Simulation summary

## (001) Pt2Ni5 surface (C2/m, #12), d_slab = 17.0 Å
DFT (r2SCAN) results
γ_surf: 2.43 J m⁻²

## Sr3In2Sn2 (Immm), Zn substituting for Sn, 1 in 10
DFT (r2SCAN) results
a-axis lattice constant: 4.633 Å
b lattice parameter: 4.975 Å
unit-cell edge length c: 20.67 Å
average distance from the impurity site to the 2 nearest atoms: 2.684 Å
volumetric strain based on volume per atom: -0.415 %

## Cu2ZnAlSe4 (I-42m), Pb substituting for Al, 1 in 4
r²SCAN+rVV10+SOC results
density of states within about 0.4 eV of the Fermi energy: 0.447 states/eV per atom

## Ga2In2B2AsSb5 (Pmm2)
DFT (r2SCAN) results
formation energy referenced to the Pmm2 phases of Ga2B4AsSb5 and Ga2In4AsSb5: 50.31 meV atom⁻¹